AlF on Ru(0001), surface cell area 1.02 nm² by harmonic free energies on RPBE//rev-vdW-DF2 (remark: not checked against measurements; rough, and ignores reactions) -> equilibrium areal density of the adsorbate at 200 °C and an AlF pressure of 10 Pa 11.8 per nm², equilibrium areal density of the adsorbate at 300 °C and an AlF pressure of 10 Pa 11.8 per nm², equilibrium areal density of the adsorbate at 400 °C and an AlF pressure of 10 Pa 11.8 per nm²
atomic I adlayer on Si-terminated NiSi$_2$(111), surface cell area 1.15 nm² by harmonic free energies on r²SCAN+rVV10//rev-vdW-DF2 (remark: not checked against measurements; rough, and ignores reactions; a lower bound, as no denser layer was counted) -> equilibrium areal density of the adsorbate at 200 °C and an I2 pressure of 10 Pa 7.8 per nm², equilibrium areal density of the adsorbate at 300 °C and an I2 pressure of 10 Pa 7.8 per nm², equilibrium areal density of the adsorbate at 400 °C and an I2 pressure of 10 Pa 7.8 per nm²
NH$_3$-covered Si-terminated tetragonal MoSi$_2$(112), surface cell area 1.24 nm² by harmonic free energies on RPBE//rev-vdW-DF2 (remark: not checked against measurements; rough, and ignores reactions) -> equilibrium areal density of the adsorbate at 200 °C and a NH$_3$ pressure of 10 Pa 0.0 per nm², equilibrium areal density of the adsorbate at 300 °C and a NH$_3$ pressure of 10 Pa 0.0 per nm², equilibrium areal density of the adsorbate at 400 °C and a NH$_3$ pressure of 10 Pa 0.0 per nm²
an adlayer of NH3 on Ir(211), 1.09 nm² cell by harmonic free energies on r²SCAN+rVV10//rev-vdW-DF2 (remark: rough, and ignores reactions) -> equilibrium areal density of the adsorbate at 200 °C and a NH$_3$ pressure of 10 Pa 3.7 per nm², equilibrium areal density of the adsorbate at 300 °C and a NH$_3$ pressure of 10 Pa 0.9 per nm², equilibrium areal density of the adsorbate at 400 °C and a NH$_3$ pressure of 10 Pa 0.9 per nm²
NH$_3$* on Al-terminated γ-TiAl(110), surface cell area 1.37 nm² by harmonic free energies on rev-vdW-DF2 (remark: not checked against measurements; rough, and ignores reactions) -> equilibrium areal density of the adsorbate at 200 °C and a NH$_3$ pressure of 10 Pa 0.0 per nm², equilibrium areal density of the adsorbate at 300 °C and a NH$_3$ pressure of 10 Pa 0.0 per nm², equilibrium areal density of the adsorbate at 400 °C and a NH$_3$ pressure of 10 Pa 0.0 per nm²
NH$_3$ adlayer/TiSi(210) (Si-terminated, b < c < a), surface cell area 0.97 nm² by harmonic free energies on r²SCAN+rVV10//rev-vdW-DF2 (remark: not checked against measurements; rough, and ignores reactions) -> equilibrium areal density of the adsorbate at 200 °C and a NH$_3$ pressure of 10 Pa 2.1 per nm², equilibrium areal density of the adsorbate at 300 °C and a NH$_3$ pressure of 10 Pa 0.0 per nm², equilibrium areal density of the adsorbate at 400 °C and a NH$_3$ pressure of 10 Pa 0.0 per nm²
atomic I adlayer on Al-terminated NiAl(100), surface cell area 1.0 nm² by harmonic free energies on optB88-vdW//rev-vdW-DF2 (remark: not checked against measurements; rough, and ignores reactions) -> equilibrium areal density of the adsorbate at 200 °C and an I2 pressure of 10 Pa 7.0 per nm², equilibrium areal density of the adsorbate at 300 °C and an I2 pressure of 10 Pa 7.0 per nm², equilibrium areal density of the adsorbate at 400 °C and an I2 pressure of 10 Pa 7.0 per nm²
an adlayer of atomic H on Cu(111), 0.9 nm² cell by harmonic free energies on RPBE//rev-vdW-DF2 (remark: rough, and ignores reactions) -> equilibrium areal density of the adsorbate at 200 °C and a H$_2$ pressure of 10 Pa 0.0 per nm², equilibrium areal density of the adsorbate at 300 °C and a H$_2$ pressure of 10 Pa 0.0 per nm², equilibrium areal density of the adsorbate at 400 °C and a H$_2$ pressure of 10 Pa 0.0 per nm²
atomic oxygen adsorbed as a layer on Ni(111), surface cell area 0.85 nm² by harmonic free energies on rev-vdW-DF2 (remark: not checked against measurements; rough, and ignores reactions; a lower bound, as no denser layer was counted) -> equilibrium areal density of the adsorbate at 200 °C and an O$_2$ pressure of 10 Pa 11.8 per nm², equilibrium areal density of the adsorbate at 300 °C and an O$_2$ pressure of 10 Pa 11.8 per nm²
CO adsorbate layer on the mixed Si–Ti termination of C54 TiSi$_2$(131) (axis convention a < b < c), surface cell area 1.11 nm² by harmonic free energies on r²SCAN+rVV10//rev-vdW-DF2 (remark: not checked against measurements; rough, and ignores reactions) -> equilibrium areal density of the adsorbate at 200 °C and a CO pressure of 10 Pa 7.2 per nm², equilibrium areal density of the adsorbate at 300 °C and a CO pressure of 10 Pa 3.6 per nm², equilibrium areal density of the adsorbate at 400 °C and a CO pressure of 10 Pa 0.9 per nm²
an adlayer of PF3 on Ni-terminated δ-Ni2Si(100) (axes b < a < c), 1.05 nm² cell by harmonic free energies on r²SCAN+rVV10//rev-vdW-DF2 (remark: not checked against measurements; rough, and ignores reactions) -> equilibrium areal density of the adsorbate at 200 °C and a PF$_3$ pressure of 10 Pa 3.8 per nm², equilibrium areal density of the adsorbate at 300 °C and a PF$_3$ pressure of 10 Pa 3.8 per nm², equilibrium areal density of the adsorbate at 400 °C and a PF$_3$ pressure of 10 Pa 3.8 per nm²
atomic F adlayer on the Si-terminated ZrSi$_2$(021) surface (c < a < b), surface cell area 0.92 nm² by harmonic free energies on optB88-vdW//rev-vdW-DF2 (remark: not checked against measurements; rough, and ignores reactions; a lower bound, as no denser layer was counted) -> equilibrium areal density of the adsorbate at 200 °C and a F$_2$ pressure of 10 Pa 18.6 per nm², equilibrium areal density of the adsorbate at 300 °C and a F$_2$ pressure of 10 Pa 18.6 per nm², equilibrium areal density of the adsorbate at 400 °C and a F$_2$ pressure of 10 Pa 18.6 per nm²
H-covered RuAl(110) surface with Al/Ru termination (atomic H adlayer), surface cell area 1.01 nm² by harmonic free energies on optB88-vdW//rev-vdW-DF2 (remark: not checked against measurements; rough, and ignores reactions) -> equilibrium areal density of the adsorbate at 200 °C and a H$_2$ pressure of 10 Pa 7.9 per nm², equilibrium areal density of the adsorbate at 300 °C and a H$_2$ pressure of 10 Pa 7.9 per nm², equilibrium areal density of the adsorbate at 400 °C and a H$_2$ pressure of 10 Pa 0.0 per nm²
an adlayer of atomic H on Si/Ti-terminated Ti5Si3(0001), 1.44 nm² cell by harmonic free energies on r²SCAN+rVV10//rev-vdW-DF2 (remark: not checked against measurements; rough, and ignores reactions) -> equilibrium areal density of the adsorbate at 200 °C and a H$_2$ pressure of 10 Pa 4.2 per nm², equilibrium areal density of the adsorbate at 300 °C and a H$_2$ pressure of 10 Pa 4.2 per nm², equilibrium areal density of the adsorbate at 400 °C and a H$_2$ pressure of 10 Pa 2.1 per nm²
N-covered CoSi$_2$(110) surface with Co/Si termination (atomic N adlayer), surface cell area 1.21 nm² by harmonic free energies on rev-vdW-DF2 (remark: not checked against measurements; rough, and ignores reactions) -> equilibrium areal density of the adsorbate at 200 °C and a N$_2$ pressure of 10 Pa 0.0 per nm², equilibrium areal density of the adsorbate at 300 °C and a N$_2$ pressure of 10 Pa 0.0 per nm², equilibrium areal density of the adsorbate at 400 °C and a N$_2$ pressure of 10 Pa 0.0 per nm²
an adlayer of atomic Cl on Pt(111), 1.29 nm² cell by harmonic free energies on rev-vdW-DF2 (remark: rough, and ignores reactions) -> equilibrium areal density of the adsorbate at 200 °C and a Cl$_2$ pressure of 10 Pa 7.8 per nm², equilibrium areal density of the adsorbate at 300 °C and a Cl$_2$ pressure of 10 Pa 7.8 per nm², equilibrium areal density of the adsorbate at 400 °C and a Cl$_2$ pressure of 10 Pa 7.8 per nm²
atomic zinc adsorbed as a layer on Co(0001), surface cell area 0.85 nm² by harmonic free energies on rev-vdW-DF2 (remark: not checked against measurements; rough, and ignores reactions) -> equilibrium coverage (400 °C, under 10 Pa of Zn) 14.1 per nm²
NH$_3$ adlayer on Si-terminated Mo$_5$Si$_3$(110), surface cell area 1.01 nm² by harmonic free energies on rev-vdW-DF2 (remark: not checked against measurements; rough, and ignores reactions) -> equilibrium areal density of the adsorbate at 200 °C and a NH$_3$ pressure of 10 Pa 0.0 per nm², equilibrium areal density of the adsorbate at 300 °C and a NH$_3$ pressure of 10 Pa 0.0 per nm², equilibrium areal density of the adsorbate at 400 °C and a NH$_3$ pressure of 10 Pa 0.0 per nm²
atomic nitrogen adsorbate layer on the Sc/Si-terminated ScSi(010) slab (bulk cell with c < a < b), surface cell area 1.16 nm² by harmonic free energies on r²SCAN+rVV10//rev-vdW-DF2 (remark: not checked against measurements; rough, and ignores reactions; a lower bound, as no denser layer was counted) -> equilibrium areal density of the adsorbate at 200 °C and a N$_2$ pressure of 10 Pa 15.5 per nm², equilibrium areal density of the adsorbate at 300 °C and a N$_2$ pressure of 10 Pa 15.5 per nm², equilibrium areal density of the adsorbate at 400 °C and a N$_2$ pressure of 10 Pa 15.5 per nm²
NH$_3$ adlayer on Al-terminated Al$_3$Ta(110), surface cell area 1.4 nm² by harmonic free energies on rev-vdW-DF2 (remark: not checked against measurements; rough, and ignores reactions) -> equilibrium areal density of the adsorbate at 200 °C and a NH$_3$ pressure of 10 Pa 0.0 per nm², equilibrium areal density of the adsorbate at 300 °C and a NH$_3$ pressure of 10 Pa 0.0 per nm², equilibrium areal density of the adsorbate at 400 °C and a NH$_3$ pressure of 10 Pa 0.0 per nm²
NO adlayer/HfSi(210) (Si-terminated, b < c < a), surface cell area 1.07 nm² by harmonic free energies on rev-vdW-DF2 (remark: not checked against measurements; rough, and ignores reactions; a lower bound, as no denser layer was counted) -> equilibrium areal density of the adsorbate at 200 °C and a NO pressure of 10 Pa 10.3 per nm², equilibrium areal density of the adsorbate at 300 °C and a NO pressure of 10 Pa 9.4 per nm²
an adlayer of atomic I on Al-terminated Ni2Al3(10-11), 1.21 nm² cell by harmonic free energies on optB88-vdW//rev-vdW-DF2 (remark: not checked against measurements; rough, and ignores reactions; a lower bound, as no denser layer was counted) -> equilibrium areal density of the adsorbate at 200 °C and an I2 pressure of 10 Pa 7.4 per nm², equilibrium areal density of the adsorbate at 300 °C and an I2 pressure of 10 Pa 7.4 per nm², equilibrium areal density of the adsorbate at 400 °C and an I2 pressure of 10 Pa 7.4 per nm²
adlayer of atomic H on Al/Cu-terminated θ-CuAl2(101), surface cell area 1.41 nm² by harmonic free energies on RPBE//rev-vdW-DF2 (remark: not checked against measurements; rough, and ignores reactions) -> equilibrium areal density of the adsorbate at 200 °C and a H$_2$ pressure of 10 Pa 0.0 per nm², equilibrium areal density of the adsorbate at 300 °C and a H$_2$ pressure of 10 Pa 0.0 per nm², equilibrium areal density of the adsorbate at 400 °C and a H$_2$ pressure of 10 Pa 0.0 per nm²
an adlayer of NH3 on Ru/Si-terminated CsCl-type RuSi(110), 0.97 nm² cell by harmonic free energies on rev-vdW-DF2 (remark: not checked against measurements; rough, and ignores reactions) -> equilibrium areal density of the adsorbate at 200 °C and a NH$_3$ pressure of 10 Pa 0.0 per nm², equilibrium areal density of the adsorbate at 300 °C and a NH$_3$ pressure of 10 Pa 0.0 per nm², equilibrium areal density of the adsorbate at 400 °C and a NH$_3$ pressure of 10 Pa 0.0 per nm²
an adlayer of NH3 on Rh(211), 1.07 nm² cell by harmonic free energies on RPBE//rev-vdW-DF2 (remark: rough, and ignores reactions) -> equilibrium areal density of the adsorbate at 200 °C and a NH$_3$ pressure of 10 Pa 0.0 per nm², equilibrium areal density of the adsorbate at 300 °C and a NH$_3$ pressure of 10 Pa 0.0 per nm², equilibrium areal density of the adsorbate at 400 °C and a NH$_3$ pressure of 10 Pa 0.0 per nm²
NH$_3$ on W(110), surface cell area 1.14 nm² by harmonic free energies on rev-vdW-DF2 (remark: rough, and ignores reactions) -> equilibrium areal density of the adsorbate at 200 °C and a NH$_3$ pressure of 10 Pa 0.9 per nm², equilibrium areal density of the adsorbate at 300 °C and a NH$_3$ pressure of 10 Pa 0.0 per nm², equilibrium areal density of the adsorbate at 400 °C and a NH$_3$ pressure of 10 Pa 0.0 per nm²
NH$_3$-covered Mo/N-terminated β-Mo$_2$N(001) surface, surface cell area 1.08 nm² by harmonic free energies on rev-vdW-DF2 (remark: not checked against measurements; rough, and ignores reactions) -> equilibrium areal density of the adsorbate at 200 °C and a NH$_3$ pressure of 10 Pa 0.9 per nm², equilibrium areal density of the adsorbate at 300 °C and a NH$_3$ pressure of 10 Pa 0.0 per nm², equilibrium areal density of the adsorbate at 400 °C and a NH$_3$ pressure of 10 Pa 0.0 per nm²
an adlayer of NO on Ni/Si-terminated NiSi(010) (axes b < a < c), 1.16 nm² cell by harmonic free energies on optB88-vdW//rev-vdW-DF2 (remark: not checked against measurements; rough, and ignores reactions; a lower bound, as no denser layer was counted) -> equilibrium areal density of the adsorbate at 200 °C and a NO pressure of 10 Pa 8.7 per nm²
adsorbed NH$_3$ on Si-terminated PtSi(011), with lattice axes ordered b < a < c, surface cell area 1.58 nm² by harmonic free energies on RPBE//rev-vdW-DF2 (remark: not checked against measurements; rough, and ignores reactions) -> equilibrium areal density of the adsorbate at 200 °C and a NH$_3$ pressure of 10 Pa 0.0 per nm², equilibrium areal density of the adsorbate at 300 °C and a NH$_3$ pressure of 10 Pa 0.0 per nm², equilibrium areal density of the adsorbate at 400 °C and a NH$_3$ pressure of 10 Pa 0.0 per nm²
layer of N adatoms on the (100) surface of HfN with mixed Hf-N termination, surface cell area 1.03 nm² by harmonic free energies on optB88-vdW//rev-vdW-DF2 (remark: not checked against measurements; rough, and ignores reactions) -> equilibrium areal density of the adsorbate at 200 °C and a N$_2$ pressure of 10 Pa 0.0 per nm², equilibrium areal density of the adsorbate at 300 °C and a N$_2$ pressure of 10 Pa 0.0 per nm², equilibrium areal density of the adsorbate at 400 °C and a N$_2$ pressure of 10 Pa 0.0 per nm²